When YAgK₂Br₆ (space group #14) is calculated with r2SCAN+rVV10, the formation energy is -1.76 eV/atom.
We ran r²SCAN on Al₂Cu₂Sc (space group #139) and found that its formation energy is -0.34 eV/atom.
When SnInMg₆ (space group #123) is calculated with r²SCAN, the permittivity at 633 nm (ε1) is -26 and the permittivity at 633 nm (ε2) is 32.
When Hf2N (space group P-3m1) is calculated with r²SCAN, the resistivity times mean free path along worst axis is 12.2 ×10⁻¹⁶ Ω m².